Pt4HfSe7Te3 (space group P3m1); hybrid DFT (HSE06); density of electronic states g(E) within roughly 0.4 eV on either side of the Fermi level: 0.189 states/eV per atom
GaMg3N3 (space group P6_3/mmc); PET-OMat-S (machine-learned potential); ΔHf: -0.55 eV/atom
Sr2Sb2O7 (space group C2/m); hybrid DFT (HSE06); crystallographic density Dx: 4.442 g/cc; average nearest-neighbour interatomic distance: 1.981 Å; a-axis length: 6.840 Å; lattice constant b: 10.56 Å; lattice parameter c: 5.616 Å; conventional unit cell angle β: 102.0 degrees
H3Se2 (space group P1); HSE06+D3 (remark: doubtful); harmonic mean of the directional hole effective masses: 2.776 m_0